Simulation summary

La2Zn4SnGe3 (P-4m2) by r2SCAN => La-5d N(E_F) per eV per La atom 0.52, La-4f N(E_F) per eV per La atom 0.16, Zn-3d N(E_F) per eV per Zn atom 0.008, Sn-5s N(E_F) per eV per Sn atom 0.053, Sn-5p N(E_F) per eV per Sn atom 0.25, Ge-4s N(E_F) per eV per Ge atom 0.040
Sc2Zn3Al (Fmmm) by r2SCAN => Sc-3d N(E_F) per eV per Sc atom 1.06, Zn-3d N(E_F) per eV per Zn atom 0.016, Al-3p N(E_F) per eV per Al atom 0.34
LaCo4Ga6 (P-6m2) by r2SCAN => La-5d N(E_F) per eV per La atom 0.46, La-4f N(E_F) per eV per La atom 0.11, Co-3d N(E_F) per eV per Co atom 1.00, Ga-4s N(E_F) per eV per Ga atom 0.045, Ga-4p N(E_F) per eV per Ga atom 0.26
MnPaGe2O8 (I-4m2) by r²SCAN+U => Mn-3d N(E_F) per eV per Mn atom 0.021, Pa-6d N(E_F) per eV per Pa atom 0.001, Pa-5f N(E_F) per eV per Pa atom 0.011, Ge-4s N(E_F) per eV per Ge atom 0.00, Ge-4p N(E_F) per eV per Ge atom 0.001, O-2p N(E_F) per eV per O atom 0.063
CrNi2Rh5 (I4/mmm) by r2SCAN => Cr-3d N(E_F) per eV per Cr atom 0.81, Ni-3d N(E_F) per eV per Ni atom 1.18, Rh-4d N(E_F) per eV per Rh atom 0.85
BaPt2B (Ima2) by r2SCAN => Ba-5d N(E_F) per eV per Ba atom 0.40, Pt-5d N(E_F) per eV per Pt atom 0.25, B-2p N(E_F) per eV per B atom 0.50
Eu4Ge4O11 (Cmm2) by r2SCAN => Eu-5d N(E_F) per eV per Eu atom 0.040, Eu-4f N(E_F) per eV per Eu atom 4.21, Ge-4s N(E_F) per eV per Ge atom 0.078, Ge-4p N(E_F) per eV per Ge atom 0.040, O-2p N(E_F) per eV per O atom 0.074
ErCoGa5 (P4/mmm) by r2SCAN => Er-5d N(E_F) per eV per Er atom 0.28, Co-3d N(E_F) per eV per Co atom 0.50, Ga-4s N(E_F) per eV per Ga atom 0.030, Ga-4p N(E_F) per eV per Ga atom 0.16
Sr2Pt3GaSn4 (P-4m2) by r2SCAN => Sr-4d N(E_F) per eV per Sr atom 0.35, Pt-5d N(E_F) per eV per Pt atom 0.23, Ga-4s N(E_F) per eV per Ga atom 0.096, Ga-4p N(E_F) per eV per Ga atom 0.23, Sn-5s N(E_F) per eV per Sn atom 0.048, Sn-5p N(E_F) per eV per Sn atom 0.39
Sr2Au3Ga (Fmmm) by r2SCAN => Sr-4d N(E_F) per eV per Sr atom 0.52, Au-5d N(E_F) per eV per Au atom 0.084, Ga-4s N(E_F) per eV per Ga atom 0.059, Ga-4p N(E_F) per eV per Ga atom 1.27
Ta4NbGeB2 (I4/mcm) by r2SCAN => Ta-5d N(E_F) per eV per Ta atom 0.43, Nb-4d N(E_F) per eV per Nb atom 0.23, Ge-4s N(E_F) per eV per Ge atom 0.010, Ge-4p N(E_F) per eV per Ge atom 0.044, B-2p N(E_F) per eV per B atom 0.070
YScRuRh (F-43m) by r2SCAN => Y-4d N(E_F) per eV per Y atom 0.34, Sc-3d N(E_F) per eV per Sc atom 0.32, Ru-4d N(E_F) per eV per Ru atom 0.44, Rh-4d N(E_F) per eV per Rh atom 0.26
Sr2Ir2In3 (C2/m) by r2SCAN => Sr-4d N(E_F) per eV per Sr atom 0.27, Ir-5d N(E_F) per eV per Ir atom 0.34, In-5s N(E_F) per eV per In atom 0.040, In-5p N(E_F) per eV per In atom 0.32
La5Pd5Pt2 (C2/m) by r2SCAN => La-5d N(E_F) per eV per La atom 0.85, La-4f N(E_F) per eV per La atom 0.075, Pd-4d N(E_F) per eV per Pd atom 0.14, Pt-5d N(E_F) per eV per Pt atom 0.18
Sc2VPt9 (P4/mmm) by r2SCAN => Sc-3d N(E_F) per eV per Sc atom 0.12, V-3d N(E_F) per eV per V atom 1.06, Pt-5d N(E_F) per eV per Pt atom 0.65
Mg2Zn3Ga4 (Fmmm) by r2SCAN => Zn-3d N(E_F) per eV per Zn atom 0.011, Ga-4s N(E_F) per eV per Ga atom 0.12, Ga-4p N(E_F) per eV per Ga atom 0.31
Sm10Au3As8O10 (I4/m) by r2SCAN => Sm-5d N(E_F) per eV per Sm atom 0.015, Au-5d N(E_F) per eV per Au atom 0.070, As-4s N(E_F) per eV per As atom 0.018, As-4p N(E_F) per eV per As atom 0.11, O-2p N(E_F) per eV per O atom 0.002
Th3Pd4 (R-3) by r2SCAN => Th-6d N(E_F) per eV per Th atom 0.90, Th-5f N(E_F) per eV per Th atom 0.24, Pd-4d N(E_F) per eV per Pd atom 0.12
Ag2Au5Al2 (C2/m) by r2SCAN => Ag-4d N(E_F) per eV per Ag atom 0.055, Au-5d N(E_F) per eV per Au atom 0.083, Al-3p N(E_F) per eV per Al atom 0.45
MnV2Te6 (C2/m) by r²SCAN+rVV10 => Mn-3d N(E_F) per eV per Mn atom 0.10, V-3d N(E_F) per eV per V atom 1.13, Te-5s N(E_F) per eV per Te atom 0.005, Te-5p N(E_F) per eV per Te atom 0.28
RuPd4Pt5 (P4/mmm) by r2SCAN => Ru-4d N(E_F) per eV per Ru atom 1.70, Pd-4d N(E_F) per eV per Pd atom 1.36, Pt-5d N(E_F) per eV per Pt atom 1.37
Sc2SnO2 (I4/mmm) by r2SCAN => Sc-3d N(E_F) per eV per Sc atom 0.13, Sn-5s N(E_F) per eV per Sn atom 0.048, Sn-5p N(E_F) per eV per Sn atom 0.49, O-2p N(E_F) per eV per O atom 0.021
Ti4NbRu (C2/m) by r2SCAN => Ti-3d N(E_F) per eV per Ti atom 1.16, Nb-4d N(E_F) per eV per Nb atom 0.86, Ru-4d N(E_F) per eV per Ru atom 0.20
CaCu5Si2 (Immm) by r2SCAN => Ca-3d N(E_F) per eV per Ca atom 0.39, Cu-3d N(E_F) per eV per Cu atom 0.13, Si-3p N(E_F) per eV per Si atom 0.54
TiAuZn (P-6m2) by r2SCAN => Ti-3d N(E_F) per eV per Ti atom 1.17, Au-5d N(E_F) per eV per Au atom 0.10, Zn-3d N(E_F) per eV per Zn atom 0.011
Mg2Hf3Zn2 (Cmmm) by r2SCAN => Hf-5d N(E_F) per eV per Hf atom 0.89, Zn-3d N(E_F) per eV per Zn atom 0.008
Co12P7 (P-6) by r2SCAN => Co-3d N(E_F) per eV per Co atom 0.54, P-3p N(E_F) per eV per P atom 0.12
Cu11As3 (Amm2) by r2SCAN => Cu-3d N(E_F) per eV per Cu atom 0.070, As-4s N(E_F) per eV per As atom 0.035, As-4p N(E_F) per eV per As atom 0.29
Na2Eu2Ti3O10 (I4/mmm) by r2SCAN => Eu-5d N(E_F) per eV per Eu atom 0.025, Eu-4f N(E_F) per eV per Eu atom 2.18, Ti-3d N(E_F) per eV per Ti atom 0.009, O-2p N(E_F) per eV per O atom 0.16
YSc5In2 (Pbam) by r2SCAN => Y-4d N(E_F) per eV per Y atom 0.64, Sc-3d N(E_F) per eV per Sc atom 0.78, In-5s N(E_F) per eV per In atom 0.004, In-5p N(E_F) per eV per In atom 0.18
Ba10Al3Ge7 (P63/mcm) by r2SCAN => Ba-5d N(E_F) per eV per Ba atom 0.28, Al-3p N(E_F) per eV per Al atom 0.26, Ge-4s N(E_F) per eV per Ge atom 0.004, Ge-4p N(E_F) per eV per Ge atom 0.12
Y4Rh (I41/amd) by r2SCAN => Y-4d N(E_F) per eV per Y atom 0.95, Rh-4d N(E_F) per eV per Rh atom 0.11